Calculated properties

We ran r2SCAN on an O atom (bonded to 1 In, 1 Ga and 1 Zn; 3.51 Å from the defect) at interstitial H (charge +1; as a hydroxyl; nearest metals In at 2.6 Å, In at 2.7 Å, In at 2.8 Å, Ga at 2.8 Å and Zn at 2.9 Å) in amorphous InGaZnO4 (cooled at 270 K/ps) (remark: such values missed their lab check; a learned potential made the glass; includes a lasting rearrangement of the glass) and found that its ¹⁷O quadrupole coupling constant (C_Q) is 4.60 MHz and its electric field gradient asymmetry parameter is 0.80.